crystal & system & method & remark & A(¹¹⁵In) principal value (smallest in magnitude) [MHz] & ¹¹⁵In A-tensor principal component (middle in magnitude) [MHz] & largest-magnitude principal component of the indium-115 hyperfine interaction [MHz] \\
\hline
c-indium oxide & cobalt-for-indium substitution (Co$_{\mathrm{In}}$), charge -1, spin 3/2, on the In site with 6 O at a mean 2.19 Å, about C2 symmetry, nucleus: In with 6 O at 2.15 to 2.21 Å, 3.33 Å from the atom with the most spin, mean of 2 alike & DFT-HSE06 & the isotropic part lacks core polarization & -6.26 & -6.96 & -7.51 \\